Computed values

rhombohedral Sc2CCl2 [R-3m] was studied in r²SCAN+rVV10, where its magnetic moment equals 0.0 μB/atom. tetragonal Cu2SrO2 [I41/amd] was studied in r2SCAN, where its B equals 83 GPa, its shear modulus G equals 29 GPa and its E-modulus equals 79 GPa. trigonal Ga3PtRh [P3m1] was studied in r2SCAN, where its ρ_calc equals 10.64 g/cm3, its decomposition energy (negative if stable) equals 46 meV/atom, its E_coh equals 4.55 eV atom⁻¹ and its Fermi-level density of states equals 0.32 per eV per atom. MOS stack (gate TiC, dielectric 2.5 nm HfO2, IL 0.7 nm SiO2) with 3 N and 1 O at the second plane and with 3 of the O-plane sites and 4 of the contact-plane sites unoccupied was studied in PBEsol interface line-up with HSE06 oxide band edges, where its Φm,eff equals 4.01 eV.